Calculated properties

MgCd4O5 (I-4) / r2SCAN / elastic shear modulus: 21.4 GPa / elastic modulus: 60.4 GPa / Poisson's ratio ν: 0.41 / ρ: 6.02 g/cm3 / bulk modulus B: 111 GPa / universal elastic anisotropy index: 2.6
TiMnSb$_{2}$O$_{8}$ (No. 65) / r2SCAN+U / elastic shear modulus: 96.9 GPa / elastic modulus: 249 GPa / Poisson's ratio ν: 0.28 / ρ: 5.73 g/cm3 / bulk modulus B: 184 GPa / universal elastic anisotropy index: 1.6
PuRb$_{2}$CsF$_{6}$ (No. 14) / r2SCAN / elastic shear modulus: 8.6 GPa / elastic modulus: 23.1 GPa / Poisson's ratio ν: 0.34 / ρ: 4.75 g/cm3 / bulk modulus B: 22.8 GPa / universal elastic anisotropy index: 0.65
Hf$_{4}$C$_{2}$N (No. 12) / r2SCAN / elastic shear modulus: 131 GPa / elastic modulus: 324 GPa / Poisson's ratio ν: 0.24 / ρ: 12.9 g/cm3 / bulk modulus B: 206 GPa / universal elastic anisotropy index: 0.31
CoDy2Si2 (C2/m) / r2SCAN / elastic shear modulus: 70.7 GPa / elastic modulus: 172 GPa / Poisson's ratio ν: 0.22 / ρ: 7.81 g/cm3 / bulk modulus B: 101 GPa / universal elastic anisotropy index: 0.16
CaLa2YSe4 (P2/m) / r2SCAN+rVV10 / elastic shear modulus: 39.1 GPa / elastic modulus: 99.5 GPa / Poisson's ratio ν: 0.27 / ρ: 5.72 g/cm3 / bulk modulus B: 72.4 GPa / universal elastic anisotropy index: 2.1
Ta$_{5}$As$_{4}$ (No. 87) / r2SCAN / elastic shear modulus: 79.6 GPa / elastic modulus: 200 GPa / Poisson's ratio ν: 0.26 / ρ: 12 g/cm3 / bulk modulus B: 137 GPa / universal elastic anisotropy index: 0.50
Y$_{15}$GdO$_{24}$ (No. 5) / r2SCAN / elastic shear modulus: 65.6 GPa / elastic modulus: 171 GPa / Poisson's ratio ν: 0.31 / ρ: 5.19 g/cm3 / bulk modulus B: 148 GPa / universal elastic anisotropy index: 0.11